Simulation summary

BaSr4SnS6 in C2/m by DFT (PBEsol) → median of the energy distribution of optical transitions 4.979 eV
chalcopyrite CdGeP2 in I-42d, +1.6% biaxial strain in the (110) plane by DFT (PBEsol) → median of the energy distribution of optical transitions 3.367 eV, energy relative to the unstrained structure 4.844 meV per atom, average of the two in-plane principal stresses (tension taken as positive) 2.232 GPa
CClN in I4mm, at 2 GPa by rev-vdW-DF2 → median of the energy distribution of optical transitions 8.211 eV
O4SeZn in #88, ε = +1.5% along [100], all other strain components zero by r²SCAN+D3(BJ) → median of the energy distribution of optical transitions 9.687 eV
HgSe3Te3Zn5 in #156, at 1.5 GPa by HLE16 → median of the energy distribution of optical transitions 5.303 eV
Pb2SnHf3O9 in Cmmm by LAK → median of the energy distribution of optical transitions 6.511 eV
ordered Sn0.25Ge0.75Se0.75Te0.25 in #38, +1% biaxial strain parallel to (100) by r2SCAN meta-GGA → median of the energy distribution of optical transitions 1.918 eV, energy relative to the unstrained structure 1.163 meV per atom, average of the two in-plane principal stresses (tension taken as positive) 0.851 GPa
BaSrP2O6 in Cm by r2SCAN meta-GGA → median of the energy distribution of optical transitions 1.942 eV